First-principles data

r2SCAN predicts that the (001) surface plane of LaIrGe2 (space group Cmcm) (top layer LaIrGe2, then LaIrGe2) has an average surface stress (f_xx + f_yy)/2 (positive in tension) of 1.7 N/m.
r2SCAN gives the (110) surface plane of CrB-type ScGa (top layer Sc, then Ga) an average surface stress (f_xx + f_yy)/2 (positive in tension) of -0.5 N/m.